Calculations on Fe$_2$Co$_2$NiPt (P4mm) (1/1 SL) with r2SCAN (remark: doubtful: it includes the strain energy of another functional's geometry) yield a formation energy of -0.04 eV per atom.
Calculations on RbNaLi2Se4 (P-6m2) (3 + 3 superlattice) with PET-OMAD-S+D3(BJ) (machine-learned potential) yield a formation energy of -0.74 eV per atom.
With WC, we obtain for LaBiTe$_2$F$_2$ (P3m1) (2/2 SL) (remark: doubtful: it includes the strain energy of another functional's geometry) a formation energy of -1.77 eV per atom.
Calculations on Th$_2$Sn$_3$Bi$_3$ (R-3m) (1/1 SL) with LDA (remark: doubtful: it includes the strain energy of another functional's geometry) yield a formation energy of -0.43 eV per atom.
With LDA, we obtain for Pb$_2$CSi (P-4m2) a formation energy of 1.09 eV per atom.
With LDA, we obtain for a nanosheet of chromium diselenide (remark: doubtful: it includes the strain energy of another functional's geometry) a formation energy of -0.24 eV per atom.
With rev-vdW-DF2, we obtain for TiMoSSe$_2$Te (Pm) (2/2 SL) a formation energy of -0.81 eV per atom.
Calculations on HfVAl2Sb2 (F222) with MACE-MPA-0 (machine-learned potential) yield a formation energy of -0.10 eV per atom.
Calculations on Sn2Ge2S3Se4Te (P3m1) (4 + 4 superlattice) with r2SCAN+D3(BJ) yield a formation energy of -0.27 eV per atom.
With PBEsol, we obtain for ordered SnS$_{0.5}$Se$_{0.5}$ (P3m1) a formation energy of -0.39 eV per atom.
With MS2, we obtain for CeLaTa$_2$Se$_2$ (P4mm) a formation energy of -0.61 eV per atom.
With PBE, we obtain for ZrNbHfCN$_2$ (P4/mmm) (1/1 SL) a formation energy of -1.30 eV per atom.
With r2SCAN, we obtain for BaTaO3 (Pm-3m) (remark: doubtful: it includes the strain energy of another functional's geometry) a formation energy of -3.14 eV per atom.
With SevenNet-l3i5 (machine-learned potential), we obtain for Hf$_2$Zr$_2$H$_7$O (Pm) (2/2 SL) a formation energy of -0.76 eV per atom.
With PBEsol, we obtain for Zr$_4$CN$_3$ (C2/m) a formation energy of -1.75 eV per atom.
Calculations on millerite (NiS) (R3m) with PET-OMat-S (machine-learned potential) yield a formation energy of -0.35 eV per atom. Measurements on it find a formation enthalpy of -84.9 kJ/mol (millerite, 298.15 K).